When the (110) surface of TiV2Mo (Fm-3m) (6.5 Å film) is calculated with DFT (PBEsol), the theoretical band gap Eg is 0.00 eV.
We ran hybrid DFT (HSE06) on the Hg3 S1 Te2(010) surface (Cmc2₁, #36) (d_slab = 7.7 Å) and found that its theoretical band gap Eg is 1.42 eV.